DFT results

formula & space group & theory & energy of mixing from NaPoSeS and LiPoSeS in the I-4m2 structure [meV/atom] \\
\hline
NaLiPo$_{2}$Se$_{2}$S$_{2}$ & F222, orthorhombic & PET-MAD-S 1.6 (machine-learned potential) & 1.386 \\